Calculations on an In atom (neighbours O at 2.09, 2.10, 2.14 and 2.45 Å; H at 1.79 Å; nearest metal Ga at 3.14 Å; 1.79 Å from the defect) at interstitial H (charge -1; as H on metal; nearest metals In at 1.8 Å, Zn at 2.0 Å, Ga at 2.9 Å, Ga at 3.0 Å and Ga at 3.2 Å) in a-InGaZnO₄ with LAK on r2SCAN geometries (remark: such values missed their lab check, which had only other elements; a learned potential made the glass; usually not the lowest form at this charge; includes a lasting rearrangement of the glass) yield a quadrupole coupling C_Q of ¹¹⁵In of -284 MHz and a field-gradient asymmetry η of 0.47.